Calculated properties

the aqueous cleavage of the Ta-O bond of TaO(OH)2-OTaO(OH)2 (a cluster model of Ta2O5) by two HF, 3 further explicit waters, etchant at 1 mol/L, its parts already together, a path on which the metal first binds the new group | LC-ωPBE-D3(BJ)/SMD//B3LYP-D4 (remark: this method missed its lab check; includes the metal's uptake of water; the metal may hold too few waters; forms with a further bridge, which can be much lower, were left out) | free-energy change from the separated reactants to the third intermediate at 25 °C (scissile bond intact, incoming non-water group coordinated to the metal) -152.2 kJ mol⁻¹